{"formula": "Hg₃S₂Se", "sg": "No. 160", "xc": "SevenNet-0 (machine-learned potential)", "ΔEf [eV per atom]": -0.2}
{"formula": "V₃Ta₃CN₂", "sg": "No. 156", "xc": "DFT (PBEsol)", "ΔEf [eV per atom]": -0.8}
{"formula": "rhombohedral trinickel carbide", "xc": "MS-B86bl", "ΔEf [eV per atom]": 0.1, "lab value": "Ni3C (hexagonal, R-3c): formation enthalpy = 36 kJ/mol (298 K)"}
{"formula": "SnMg₂S₃", "sg": "No. 164", "xc": "DFT-LDA", "ΔEf [eV per atom]": -1.2}